First-principles data

compound; symmetry; functional; energy of mixing from Cd2Zn3S3Te2 and Hg2Zn3S3Te2 in the Cm structure [meV/atom]
monoclinic Zn3HgCdS3Te2; Cm, No. 8; HSE; 0.710